Calculated properties

Q: What does r²SCAN give for a Ge-on-La substitution (Ge_La) in hexagonal lanthanum oxide (P3̄m1) (M_tot = 1 μ_B at q = -2, M_tot = 0 μ_B at q = -3) (remark: one charge is never the lowest (negative U); it has rearranged away from the named sites; such barriers missed their lab check, and real ones can be far lower)?
A: The classical e⁻ capture barrier (CCD curve crossing, q_initial = -2) is 0.00 eV and the Marcus barrier for electron capture in charge state -2 is 0.00 eV.

Q: What does r²SCAN give for Sc on Hf's site next to a vacancy of O in HfZrO4 (Pc) (on the O site with 2 Hf + 1 Zr neighbours at a mean 2.11 Å, net spin 0 μB at charge +1 and 1 μB at charge 0) (remark: from an extrapolated curve; such barriers missed their lab check, and real ones can be far lower)?
A: The classical e⁻ capture barrier (CCD curve crossing, q_initial = +1) is 0.02 eV.

Q: What does HSE give for Fe on Zr's site in monoclinic ZrO2 (P21/c) (net spin 4 μB at charge 0 and 5 μB at charge -1) (remark: the spin is unsure; the host also self-traps holes; from an extrapolated curve; such barriers missed their lab check, and real ones can be far lower)?
A: The height of the crossing point above the initial-state minimum in the configuration coordinate diagram, hole capture at q = -1 is 0.01 eV and the Marcus barrier for hole capture in charge state -1 is 0.02 eV.

Q: What does r²SCAN give for the N–N complex (N_O–N_O) in monoclinic hafnium oxide (O sites with 3 Hf ligands, mean bond length 2.08 Å, and 3 Hf ligands, mean bond length 2.08 Å, net spin moment 0 μB when the charge is 0 and 1 μB when it is -1, metastable geometry at charge -1) (remark: it has rearranged away from the named sites; one charge is never the lowest (negative U); the host also self-traps holes; such barriers missed their lab check, and real ones can be far lower)?
A: The height of the crossing point above the initial-state minimum in the configuration coordinate diagram, hole capture at q = -1 is 2.40 eV.

Task: estimate the DD-r²SCAN result for Mg on Ga's site next to a vacancy of Ga in beta-Ga2O3 (C2/m) (on the Ga site with 4 O neighbours at a mean 1.84 Å and the Ga site with 4 O neighbours at a mean 1.84 Å, net spin 2 μB at charge +2 and 1 μB at charge +1) (remark: the same atoms are lower as another defect; from an extrapolated curve; such barriers missed their lab check, and real ones can be far lower).
Answer: classical e⁻ capture barrier (CCD curve crossing, q_initial = +2) 1.17 eV

Task: estimate the HISS result for the vacancy–Sn complex (V_Si–Sn_Si) in low quartz (silica) (M_tot = 0 μ_B at q = -2, M_tot = 1 μ_B at q = -3) (remark: the same atoms are lower as another defect; a lower electronic state was found; it has rearranged away from the named sites; one charge is never the lowest (negative U); an unsure charge correction; one vibration describes it poorly; the carrier changes its orbital on the way; such barriers missed their lab check, and real ones can be far lower).
Answer: classical e⁻ capture barrier (CCD curve crossing, q_initial = -2) 1.53 eV